Calculated properties

With DFT-HSE06, we obtain for Cs3AlF6 (No. 225) a ΔE_f of -3.3 eV per atom.

With DFT-r2SCAN, we obtain for Pd5CdP (No. 123) a ΔE_f of -0.5 eV per atom.

With DFT-r2SCAN, we obtain for LuB6 (No. 221) a ΔE_f of -0.3 eV per atom.

Calculations on La3AlO (Pm-3m) with r²SCAN+rVV10 yield a ΔE_f of -1.5 eV per atom.

With r²SCAN+rVV10, we obtain for Y3Pd2Si3 (No. 63) a ΔE_f of -1.0 eV per atom.

With DFT-r2SCAN, we obtain for layered perovskite Sr2MoO4 a ΔE_f of -2.7 eV per atom.

With DFT-r2SCAN, we obtain for BCN (No. 38) a ΔE_f of -0.8 eV per atom.

With DFT-r2SCAN, we obtain for RbLi3Br4 (I-42m) a ΔE_f of -1.8 eV per atom.

Calculations on NbFeB (No. 189) with DFT-PBEsol yield a ΔE_f of -0.6 eV per atom.

With DFT-HSE06, we obtain for CdZnSi2As4 (No. 82) a ΔE_f of -0.2 eV per atom.

With DFT-r2SCAN, we obtain for SrTiTeO6 (No. 149) a ΔE_f of -2.5 eV per atom.

With r²SCAN+rVV10, we obtain for BaMg2SnBi (No. 129) a ΔE_f of -0.6 eV per atom.

With r²SCAN+rVV10, we obtain for Li3Be2I7 (No. 5) a ΔE_f of -1.0 eV per atom.

With DFT-r2SCAN, we obtain for ZrTi2O3 (No. 174) a ΔE_f of -2.8 eV per atom.

Calculations on K3PdF5 (No. 12) with r²SCAN+rVV10 yield a ΔE_f of -2.5 eV per atom.

Calculations on SrInAsO (No. 186) with DFT-r2SCAN yield a ΔE_f of -1.7 eV per atom.